According to DFT-HSE06, orthorhombic Co2InAg3Au4 (Amm2, orthorhombic) (remark: not the ground state; doubtful: it includes the strain energy of another functional's geometry) has a formation energy of -0.10 eV/atom.